DFT results

[DFT (r2SCAN)] Sr3Sb gate electrode on amorphous hafnium oxide (remark: a learned potential made the glass; this method failed a lab check: effective work function on HfO₂): metal gate effective work function = 3.163 eV
[DFT (r2SCAN)] crystalline HfTaN2 on amorphous ZrO2 with 4.5 O/nm² between them (remark: a learned potential made the glass; this method failed its lab check): metal gate effective work function = 4.013 eV
[DFT (r2SCAN)] crystalline Ru3Be gate electrode on amorphous hafnium silicate (remark: a learned potential made the glass; this method failed its lab check): metal gate effective work function = 4.733 eV
[DFT (r2SCAN)] largely disordered Be3Sc gate electrode on amorphous alumina, with 2 O/nm² at the interface (remark: a learned potential made the glass; this method failed its lab check): metal gate effective work function = 3.467 eV
[DFT (r2SCAN)] crystalline HfNb gate electrode on amorphous hafnium oxide, with 7 O/nm² at the interface (remark: a learned potential made the glass; this method failed its lab check): metal gate effective work function = 3.710 eV
[DFT (r2SCAN)] Sb3In gate electrode on amorphous alumina (remark: a learned potential made the glass; this method failed a lab check: effective work function on HfO₂): metal gate effective work function = 4.547 eV
[DFT (r2SCAN)] Re3Pt gate electrode on amorphous silica (remark: a learned potential made the glass): metal gate effective work function = 4.453 eV, vacuum work function of the electrode cleaved from the insulator = 4.779 eV, work of separation W_sep without relaxation = 0.744 J/m^2
[DFT (r2SCAN)] crystalline Ti3Nb gate electrode on amorphous hafnium oxide (remark: a learned potential made the glass; this method failed its lab check): metal gate effective work function = 3.720 eV
[DFT (r2SCAN)] InNb gate electrode on amorphous silica (remark: a learned potential made the glass): metal gate effective work function = 4.070 eV, vacuum work function of the electrode cleaved from the insulator = 4.257 eV, work of separation W_sep without relaxation = 0.043 J/m^2
[DFT (r2SCAN)] CrHf on amorphous SiO2 (remark: a learned potential made the glass): metal gate effective work function = 3.653 eV, vacuum work function of the electrode cleaved from the insulator = 3.477 eV, work of separation W_sep without relaxation = 2.622 J/m^2
[DFT (r2SCAN)] crystalline Ta3NbC4 on amorphous HfO2 with 4.5 O/nm² between them (remark: a learned potential made the glass; this method failed its lab check): metal gate effective work function = 3.861 eV
[DFT (r2SCAN)] V3Ru on amorphous Al2O3 (remark: a learned potential made the glass; this method failed a lab check: effective work function on HfO₂): metal gate effective work function = 3.944 eV
[DFT (r2SCAN)] crystalline Mo3YN4 on amorphous ZrO2 with 2 O/nm² between them (remark: a learned potential made the glass; this method failed its lab check): metal gate effective work function = 4.127 eV
[DFT (r2SCAN)] crystalline CuTc gate electrode on amorphous zirconia, with 2 O/nm² at the interface (remark: a learned potential made the glass; this method failed its lab check): metal gate effective work function = 4.418 eV
[DFT (r2SCAN)] crystalline Ta3Os gate electrode on amorphous alumina, with 7 O/nm² at the interface (remark: a learned potential made the glass; this method failed its lab check): metal gate effective work function = 4.527 eV
[DFT (r2SCAN)] largely disordered Re3Ca gate electrode on amorphous zirconia (remark: a learned potential made the glass; this method failed its lab check): metal gate effective work function = 3.583 eV
[DFT (r2SCAN)] Sc3Pt on amorphous SiO2 (remark: a learned potential made the glass): metal gate effective work function = 3.255 eV, vacuum work function of the electrode cleaved from the insulator = 3.037 eV, work of separation W_sep without relaxation = 3.001 J/m^2
[DFT (r2SCAN)] Cu3Ir gate electrode on amorphous silica (remark: a learned potential made the glass): metal gate effective work function = 4.120 eV, vacuum work function of the electrode cleaved from the insulator = 4.383 eV, work of separation W_sep without relaxation = 0.512 J/m^2
[DFT (r2SCAN)] crystalline AgPd gate electrode on amorphous alumina (remark: a learned potential made the glass; this method failed its lab check): metal gate effective work function = 4.883 eV
[DFT (r2SCAN)] crystalline ScWN2 gate electrode on amorphous hafnium oxide, with 4.5 O/nm² at the interface (remark: a learned potential made the glass; this method failed its lab check): metal gate effective work function = 4.429 eV
[DFT (r2SCAN)] crystalline titanium carbide gate electrode on amorphous alumina (remark: a learned potential made the glass; this method failed its lab check): metal gate effective work function = 5.102 eV
[DFT (r2SCAN)] OsPt gate electrode on amorphous hafnium oxide (remark: a learned potential made the glass; this method failed a lab check: effective work function on HfO₂): metal gate effective work function = 4.848 eV
[DFT (r2SCAN)] crystalline W3YC4 gate electrode on amorphous alumina, with 7 O/nm² at the interface (remark: a learned potential made the glass; this method failed its lab check): metal gate effective work function = 4.164 eV
[DFT (r2SCAN)] Ba3Nb gate electrode on amorphous alumina (remark: a learned potential made the glass; this method failed a lab check: effective work function on HfO₂): metal gate effective work function = 3.337 eV